First-principles data

We ran RPBE on rescaled r2SCAN geometries on a freestanding 0.21 nm thick membrane with (110) surface orientation, made of AlOs (Pm-3m, no. 221) (1 atomic layer, 300 K, current along [1-10]) (remark: not checked against measurements; the relaxation wasn't fully converged) and found that its ballistic Landauer conductance per unit width at μ − EF = -0.2 eV is 5.05 G₀/nm, its ballistic Landauer conductance per unit width at μ − EF = -0.1 eV is 4.88 G₀/nm, its ballistic Landauer conductance per unit width at μ − EF = +0.1 eV is 4.33 G₀/nm and its ballistic Landauer conductance per unit width at μ − EF = +0.2 eV is 4.38 G₀/nm.
When a freestanding 1.05 nm thick membrane with (10-11) surface orientation, made of Re (P6_3/mmc, no. 194) (10 atomic layers, both faces Re-terminated and cut 0.35 Å above the next layer, 300 K, current along [1-210]) is calculated with PBEsol on rescaled r2SCAN geometries (remark: not checked against measurements), the ballistic Landauer conductance per unit width at μ − EF = -0.2 eV is 16.2 G₀/nm, the ballistic Landauer conductance per unit width at μ − EF = -0.1 eV is 16.1 G₀/nm, the ballistic Landauer conductance per unit width at μ − EF = +0.1 eV is 15.4 G₀/nm and the ballistic Landauer conductance per unit width at μ − EF = +0.2 eV is 16.7 G₀/nm.
We ran PBEsol + non-self-consistent spin-orbit coupling on a freestanding 1.13 nm thick membrane with (111) surface orientation, made of Pt (Fm-3m, no. 225) (5 atomic layers, with 7.5 H atoms/nm² adsorbed in an ordered layer on the top face, 300 K, current along [10-1]) (remark: not checked against measurements) and found that its ballistic Landauer conductance per unit width at μ − EF = -0.2 eV is 20.3 G₀/nm, its ballistic Landauer conductance per unit width at μ − EF = -0.1 eV is 21.1 G₀/nm, its ballistic Landauer conductance per unit width at μ − EF = +0.1 eV is 16.7 G₀/nm and its ballistic Landauer conductance per unit width at μ − EF = +0.2 eV is 15.1 G₀/nm.
When a freestanding 0.42 nm thick membrane with (110) surface orientation, made of Al2Au (Fm-3m, no. 225) (2 atomic layers, 300 K, current along [1-10]) is calculated with RPBE on rescaled r2SCAN geometries (remark: not checked against measurements), the ballistic conductance normalised to width is 3.32 G₀/nm, the area-specific ballistic conductance G_bal/A is 0.598 ×10¹⁵ S/m², the ballistic conductance per unit area relative to bulk is 0.856 and the σ/σ_bulk in the constant relaxation time approximation with τ = τ_bulk is 0.657.
We ran PBEsol on rescaled r2SCAN geometries on a freestanding 1.09 nm thick membrane with (001) surface orientation, made of HfSi2 (Cmcm, no. 63) (6 atomic layers, 300 K, current along [1-10]) (remark: not checked against measurements) and found that its ballistic Landauer conductance per unit width at μ − EF = -0.2 eV is 5.12 G₀/nm, its ballistic Landauer conductance per unit width at μ − EF = -0.1 eV is 4.53 G₀/nm, its ballistic Landauer conductance per unit width at μ − EF = +0.1 eV is 4.05 G₀/nm and its ballistic Landauer conductance per unit width at μ − EF = +0.2 eV is 3.48 G₀/nm.
We ran r2SCAN meta-GGA on a freestanding 1.08 nm thick membrane with (100) surface orientation, made of Al2Pt (Fm-3m, no. 225) (7 atomic layers, both faces Al-terminated, 300 K, current along [001]) (remark: not checked against measurements) and found that its ballistic Landauer conductance per unit width at μ − EF = -0.2 eV is 11.0 G₀/nm, its ballistic Landauer conductance per unit width at μ − EF = -0.1 eV is 11.0 G₀/nm, its ballistic Landauer conductance per unit width at μ − EF = +0.1 eV is 9.22 G₀/nm and its ballistic Landauer conductance per unit width at μ − EF = +0.2 eV is 10.0 G₀/nm.
We ran RPBE on rescaled r2SCAN geometries on a freestanding 1.1 nm thick membrane with (100) surface orientation, made of Al2Cu (I4/mcm, no. 140) (11 atomic layers, both faces Al-terminated and cut 1.09 Å above the next Al layer, with 3.5 O atoms/nm² adsorbed in an ordered layer on the top face, 300 K, current along [010]) (remark: not checked against measurements; partly reconstructed from the ideal cut) and found that its ballistic conductance normalised to width is 7.10 G₀/nm, its area-specific ballistic conductance G_bal/A is 0.491 ×10¹⁵ S/m², its ballistic conductance per unit area relative to bulk is 0.520, its σ/σ_bulk in the constant relaxation time approximation with τ = τ_bulk is 0.352 and its G_bal/G_bal,clean along the same crystal direction is 0.557.
We ran PBEsol + non-self-consistent spin-orbit coupling on rescaled r2SCAN geometries on a free-standing 0.59 nm thick (001) film of TaAs (I41md) (4 atomic layers, unlike faces with the top one Ta-terminated, with 8.4 H atoms/nm² adsorbed in an ordered layer on the top face, 300 K, current along the more conductive in-plane <100> axis) (remark: not checked against measurements; functionals differ widely on its moments; run without spin, though it may be magnetic) and found that its ballistic Landauer conductance per unit width at μ − EF = -0.2 eV is 3.89 G₀/nm, its ballistic Landauer conductance per unit width at μ − EF = -0.1 eV is 4.87 G₀/nm, its ballistic Landauer conductance per unit width at μ − EF = +0.1 eV is 3.93 G₀/nm and its ballistic Landauer conductance per unit width at μ − EF = +0.2 eV is 2.95 G₀/nm.
When a free-standing 1.91 nm thick (110) film of ScAl (Pm-3m) (8 atomic layers, 300 K, current along [1-10]) is calculated with PBEsol on rescaled r2SCAN geometries (remark: not checked against measurements), the ballistic conductance normalised to width is 9.38 G₀/nm, the area-specific ballistic conductance G_bal/A is 0.384 ×10¹⁵ S/m², the ballistic conductance per unit area relative to bulk is 1.01 and the σ/σ_bulk in the constant relaxation time approximation with τ = τ_bulk is 0.758.